Calculated properties

At the PBEsol level, ZrTiPt<sub>2</sub>Si<sub>2</sub> (No. 115) (under biaxial strain of -4.5% in the (001) plane) (remark: without LO-TO splitting) shows a top zone-centre optical mode of 364 cm⁻¹.
According to LDA, rock-salt TiN (Fm-3m) (-1% biaxial strain in the (111) plane) (remark: without LO-TO splitting) has a top zone-centre optical mode of 569 cm⁻¹.
According to PBEsol, CaCu<sub>4</sub>In (No. 216) (remark: without LO-TO splitting) has a top zone-centre optical mode of 261 cm⁻¹.
At the SevenNet-0 (machine-learned potential) level, V<sub>3</sub>Hg (No. 223) (remark: without LO-TO splitting) shows a top zone-centre optical mode of 188 cm⁻¹.
According to WC, BaAg<sub>2</sub>Ga<sub>2</sub> (No. 139) (remark: without LO-TO splitting) has a top zone-centre optical mode of 197 cm⁻¹.
At the PBEsol level, Ga<sub>5</sub>P<sub>3</sub>Sb<sub>2</sub> (No. 160) (under biaxial strain of +3% in the (11-20) plane) (remark: without LO-TO splitting) shows a top zone-centre optical mode of 333 cm⁻¹.
According to HSE06, VNi<sub>6</sub>Bi (No. 123) (under biaxial strain of -2% in the (001) plane) (remark: without LO-TO splitting) has a top zone-centre optical mode of 293 cm⁻¹.
At the PBEsol level, BeHgS<sub>2</sub> (No. 26) (remark: without LO-TO splitting) shows a top zone-centre optical mode of 574 cm⁻¹.